Calculated properties

With HSE06, we obtain for As2 Ga5 N3 (space group R3m) ((10-10) in-plane biaxial strain of +1%) a strain energy Es of 2.195 meV per atom and a direction-averaged in-plane stress σip (positive for tension) of 2.448 GPa.

With PET-OMat-S+D3(BJ) (machine-learned potential), we obtain for orthorhombic SiS2 (space group Ibam) (-1% uniaxial strain along [100]) a strain energy Es of 0.203 meV per atom and a tension-positive uniaxial stress of -0.229 GPa.

With r2SCAN, we obtain for Cs2Cu2Cl2IBr (space group Amm2) (+3% uniaxial strain along [001]) a strain energy Es of 1.308 meV per atom and a tension-positive uniaxial stress of 0.440 GPa.

Calculations on Sc3In3Ga2N8 (space group P2/m) (-2.4% biaxial strain in the (010) plane) with PBEsol yield a strain energy Es of 17.09 meV per atom and a direction-averaged in-plane stress σip (positive for tension) of -10.40 GPa.

Calculations on In1 S3 Si1 (space group P-31m) ((0001) in-plane biaxial strain of -1%) with LDA yield a strain energy Es of 2.106 meV per atom and a direction-averaged in-plane stress σip (positive for tension) of -1.649 GPa.

With PBEsol, we obtain for yttrium digermanate (space group C2/m) ((001) in-plane biaxial strain of -1%) a strain energy Es of 1.693 meV per atom and a direction-averaged in-plane stress σip (positive for tension) of -1.786 GPa.

With r²SCAN+D3(BJ)-ATM, we obtain for barium silver gold fluoride (BaAgAuF6) (space group C2) ([001]–[010] shear strain: +6.75%) a strain energy Es of 0.216 meV per atom and a shearing stress of 0.079 GPa.

Calculations on cubic perovskite CsHgF3 (space group Pm-3m) (-3.6% biaxial strain in the (111) plane, other dimensions held) with r2SCAN yield a strain energy Es of 24.93 meV per atom and a direction-averaged in-plane stress σip (positive for tension) of -5.694 GPa.

Calculations on Cd3 Hg3 Se2 Te4 (space group Cm) ([010] axis strained uniaxially by +2.4%) with r²SCAN+rVV10 yield a strain energy Es of 2.102 meV per atom and a tension-positive uniaxial stress of 0.850 GPa.

With MACE-MPA-0 (machine-learned potential), we obtain for NbW4Mo intermetallic (space group C2/m) (+3% uniaxial deformation along [010], cell otherwise fixed) a strain energy Es of 20.39 meV per atom and a tension-positive uniaxial stress of 12.69 GPa.

With PBEsol, we obtain for zinc lead phosphide (ZnPbP2) (space group I-42d) ((001) in-plane biaxial strain of +1%) a strain energy Es of 1.316 meV per atom and a direction-averaged in-plane stress σip (positive for tension) of 0.873 GPa.

Calculations on Ag2 Be1 Ge1 S4 (space group I-4) ([110]–[001] shear strain: +1.12%) with mBEEF yield a strain energy Es of 0.193 meV per atom and a shearing stress of 0.293 GPa.

Calculations on Si1 Sn1 (space group Fmmm) ((010) biaxial strain, ε∥ = +1.6%, ε⊥ = 0) with PBEsol yield a strain energy Es of 5.526 meV per atom and a direction-averaged in-plane stress σip (positive for tension) of 2.042 GPa.

With PBEsol, we obtain for gallium aluminum phosphide (GaAl2P3) (space group P3m1) ([0001] axis strained uniaxially by -2.4%) a strain energy Es of 5.656 meV per atom and a tension-positive uniaxial stress of -3.624 GPa.

Calculations on aluminum orthoniobate (space group Cmmm) ([100] axis strained uniaxially by +3%) with LDA yield a strain energy Es of 15.77 meV per atom and a tension-positive uniaxial stress of 16.75 GPa.

Calculations on α′-Ag3In ([110]–[001] shear strain: +5.4%) with WC (remark: doubtful) yield a strain energy Es of 3.991 meV per atom.

With PBEsol, we obtain for At1 H4 N1 (space group Imm2) ((001) biaxial strain, ε∥ = +2%, ε⊥ = 0) a strain energy Es of 0.978 meV per atom and a direction-averaged in-plane stress σip (positive for tension) of 0.439 GPa.

Calculations on Hf2S (space group P63/mmc) (+1.2% biaxial strain in the (10-10) plane) with mBEEF yield a strain energy Es of 4.294 meV per atom and a direction-averaged in-plane stress σip (positive for tension) of 3.076 GPa.

With PET-OMat-S (machine-learned potential), we obtain for L12 trinickel aluminide ([001] axis strained uniaxially by +2%) a strain energy Es of 1.741 meV per atom and a tension-positive uniaxial stress of 2.585 GPa.

With r2SCAN, we obtain for Cd5Hg2S6Se (space group Imm2) (-1% uniaxial strain along [100]) a strain energy Es of 0.375 meV per atom and a tension-positive uniaxial stress of -0.463 GPa.

With r2SCAN, we obtain for C3 Si2 Ti1 (space group P3m1) ([0001] axis strained uniaxially by -1%) a strain energy Es of 1.493 meV per atom and a tension-positive uniaxial stress of -4.169 GPa.

Calculations on potassium metatantalate (space group Pm-3m) ((110) in-plane biaxial strain of +1.5%) with PBEsol yield a strain energy Es of 6.671 meV per atom and a direction-averaged in-plane stress σip (positive for tension) of 5.734 GPa.

With r2SCAN, we obtain for Au2 Cs1 K2 P2 Rb1 (space group Pm) ((001) in-plane biaxial strain of -1%) a strain energy Es of 0.400 meV per atom and a direction-averaged in-plane stress σip (positive for tension) of -0.213 GPa.

With LDA, we obtain for Cu2 Hg1 Se2 Te2 Zr1 (space group Fmm2) ((100) in-plane biaxial strain of +1%) a strain energy Es of 1.360 meV per atom and a direction-averaged in-plane stress σip (positive for tension) of 0.858 GPa.